Mg₂AgGaTe₄ [No. 121], uniaxial [001] strain of +1.5%; HISS; lowest optical phonon frequency at Γ (imaginary shown as negative): 44.14 1/cm
Sc₂SiGeO₇ [No. 8], -0.75% isotropic strain within the (001) plane; r2SCAN; lowest optical phonon frequency at Γ (imaginary shown as negative): 112.1 1/cm; average electronic part of the relative permittivity: 3.450; n_avg (long-wavelength limit, mean over directions): 1.857
Rb₂SCl₄I₂ [No. 139]; r2SCAN; lowest optical phonon frequency at Γ (imaginary shown as negative): 15.45 1/cm
ordered Cd₀.₂Zn₀.₈Se₀.₄Te₀.₆ [No. 160], uniaxially strained by +2% along [11̄00], zero transverse strain; PBEsol; lowest optical phonon frequency at Γ (imaginary shown as negative): 25.77 1/cm
Al2PSb [R3m], at 2 GPa; r2SCAN; lowest optical phonon frequency at Γ (imaginary shown as negative): 44.60 1/cm; directionally averaged lattice thermal conductivity κL at 300 K: 25.47 W/m-K; lattice thermal conductivity perpendicular to the c axis at 300 K: 31.05 W/m-K; Tr(κL)/3 at 300 K with zero isotopic mass variance: 25.74 W/m-K
PbSi₃Ge₄ [No. 160]; PET-MAD-S 1.6 (machine-learned potential); lowest optical phonon frequency at Γ (imaginary shown as negative): 37.10 1/cm
CaLuGaSi [No. 38]; PET-MAD-S 1.6 (machine-learned potential); lowest optical phonon frequency at Γ (imaginary shown as negative): 93.02 1/cm
CdSn₃Se₄ [No. 123]; r2SCAN; lowest optical phonon frequency at Γ (imaginary shown as negative): -34.83 1/cm
AgBr₃ [No. 166]; PBEsol; lowest optical phonon frequency at Γ (imaginary shown as negative): 51.03 1/cm
BeHgZnTe3 [Imm2]; revPBE0; lowest optical phonon frequency at Γ (imaginary shown as negative): 32.63 1/cm
Cs₂KZrOH₅ [No. 107]; PBEsol; lowest optical phonon frequency at Γ (imaginary shown as negative): -101.6 1/cm; average electronic part of the relative permittivity: 3.337; n_avg (long-wavelength limit, mean over directions): 1.827; extraordinary minus ordinary refractive index: 0.003
Mg₂ScSn [No. 123]; r2SCAN; lowest optical phonon frequency at Γ (imaginary shown as negative): 142.8 1/cm
ordered Au₂Te₀.₅Se₂.₅ [No. 87]; PBEsol; lowest optical phonon frequency at Γ (imaginary shown as negative): 40.16 1/cm
Ba₃PbZr₂O₉ [No. 164]; PBEsol; lowest optical phonon frequency at Γ (imaginary shown as negative): 30.34 1/cm; average electronic part of the relative permittivity: 5.091; n_avg (long-wavelength limit, mean over directions): 2.256; extraordinary minus ordinary refractive index: -0.003
ordered Ga₀.₂₅In₀.₇₅As [No. 10], external pressure of 3 GPa; PBEsol; lowest optical phonon frequency at Γ (imaginary shown as negative): 24.54 1/cm
SrMg₂H₆ [No. 123]; r2SCAN; lowest optical phonon frequency at Γ (imaginary shown as negative): 165.7 1/cm; average electronic part of the relative permittivity: 3.409; n_avg (long-wavelength limit, mean over directions): 1.846
Mg3Sc2Fe [P4/mmm]; MACE-MPA-0 (machine-learned potential); lowest optical phonon frequency at Γ (imaginary shown as negative): 86.84 1/cm
AlMo4 [I4/m]; r2SCAN; lowest optical phonon frequency at Γ (imaginary shown as negative): 183.5 1/cm
Co₂AlSi₂ [No. 164]; PET-OMat-S (machine-learned potential); lowest optical phonon frequency at Γ (imaginary shown as negative): 199.2 1/cm
antiperovskite Ca₃AuN, uniaxial [001] strain of +1.2%; optB88-vdW; lowest optical phonon frequency at Γ (imaginary shown as negative): 67.65 1/cm
Ni5SnSb [P4/mmm]; PET-OMat-S (machine-learned potential); lowest optical phonon frequency at Γ (imaginary shown as negative): 100.2 1/cm
MgZrAu₂ [No. 194]; PET-MAD-S 1.6 (machine-learned potential); lowest optical phonon frequency at Γ (imaginary shown as negative): 46.94 1/cm
CdSe [No. 225], +2.4% isotropic strain within the (110) plane; HSE06; lowest optical phonon frequency at Γ (imaginary shown as negative): 29.37 1/cm
Ca₃SiO [No. 74]; optPBE-vdW; lowest optical phonon frequency at Γ (imaginary shown as negative): 14.82 1/cm